DFT results

DD-RSH-CAM predicts that interstitial Pd in wurtzite AlN (P63mc) (remark: a lower state may be missing; a charge may not be stable; this method missed its lab check) has an upper limit of the stable charge-state range of 4 e and a minimum stable charge state of -2 e.
HSE06 gives a Sr-for-C substitution in 3C-CSi (remark: a further charge may be stable) an upper limit of the stable charge-state range of 4 e and a minimum stable charge state of 0.00 e.
HSE06 predicts that the Ti interstitial in MgO (remark: a lower state may be missing; the guest may have taken a host atom's site; a further charge may be stable; this method missed its lab check) has an upper limit of the stable charge-state range of 4 e.
DD-RSH-CAM predicts that a N-for-S substitution in molybdenite (MoS2) (P63/mmc, no. 194) (remark: this method missed its lab check) has an upper limit of the stable charge-state range of 0.00 e and a minimum stable charge state of -1 e.